Computed values

We ran r2SCAN on an O atom (bonded to 2 In and 1 Ga; 3.85 Å from the defect) at interstitial H (charge -1; as a hydroxyl; nearest metals Ga at 2.2 Å, Zn at 2.4 Å, Ga at 2.4 Å, In at 2.9 Å and Ga at 3.0 Å) in amorphous InGaZnO4 (remark: such values missed their lab check; a learned potential made the glass; metals trap two of the electrons, and in HSE06 such forms are almost never as stable as charge +1; includes a lasting rearrangement of the glass) and found that its ¹⁷O quadrupolar coupling constant C_Q is 5.41 MHz and its electric field gradient asymmetry parameter is 0.67.